r²SCAN gives the Al₂NP (110) surface (space group Pmc2₁) (9.0 Å thin film) a surface energy σ of 0.95 J/m^2.
MEAM (force field) predicts that the (001) surface of Pt2Ni (space group I4/mmm) (16.5 Å film) has a surface energy σ of 2.02 J/m^2.
BEEF-vdW gives a (11-20) slab of Pt-Ag-Cu compound Pt₂AgCu₄ (space group R3m) (5.4 Å thin film) (remark: doubtful: it includes the strain energy of another functional's geometry) a surface energy σ of 1.48 J/m^2.
r²SCAN gives a (0001) slab of copper silicide (Cu₃Si) (space group P6₃/mmc) (8.1 Å thin film) a surface energy σ of 1.22 J/m^2.